DFT results

CdIn2Te3Se [P1] by r2SCAN+rVV10 → magnetization M 0.0 Bohr magnetons per atom
Li2PoCl6 [P-31m] by r²SCAN → magnetization M 0.0 Bohr magnetons per atom
ZnNi(CN)4 [Cccm] by r²SCAN → magnetization M 0.0 Bohr magnetons per atom
SrS2 [I4/mcm] by r2SCAN+D3 → magnetization M 0.0 Bohr magnetons per atom
PbTeCl4 [I4/m] by r2SCAN+rVV10 → magnetization M 0.0 Bohr magnetons per atom
CaLu2O4 [Pnma] by r²SCAN → magnetization M 0.0 Bohr magnetons per atom
CsRh3Bi5 [P6/mmm] by r²SCAN (remark: the magnetic order is undecided) → magnetization M 0.1 Bohr magnetons per atom
Sr3HfBi5 [P63/mcm] by r2SCAN+rVV10 → magnetization M 0.0 Bohr magnetons per atom
Y4GeS3 [R-3m] by r²SCAN → magnetization M 0.0 Bohr magnetons per atom
PdBi [Cm] by r²SCAN → magnetization M 0.0 Bohr magnetons per atom
LiPd2H2 [I4/mmm] by r²SCAN → magnetization M 0.0 Bohr magnetons per atom
Sc2TcIn [Fm-3m] by LDA → magnetization M 0.0 Bohr magnetons per atom